Simulation summary

When the band of the umbrella of CH3 bonded to N (2 modes per cell) at the reacting site after the step O-H* + O-Hf(C5H5)(NMe2)2* → (O)2Hf(C5H5)(NMe2)* + HNMe2 (earlier: HfCp(NMe2)3 binds at O-H and loses NMe2 as HNMe2) on amorphous SiO2 with a surface OH density of 4.1 nm⁻² (1.5 nm² cell) is calculated with PBEsol (remark: such values missed their lab check in r2SCAN+rVV10; one small patch, and a learned potential made the glass; the product may have lower forms), the intensity-weighted average harmonic wavenumber is 1385 cm⁻¹.
We ran r2SCAN on the Mg–H complex (Mg(Hf)–H(i)) in baddeleyite-type hafnium dioxide (charge -1, C1 symmetry, local vibrational mode: the 2nd highest of 3, a bend or wag of H across its bond to O) and found that its harmonic wavenumber is 1175 cm⁻¹ and its harmonic frequency with the defect's H replaced by D is 850 cm⁻¹.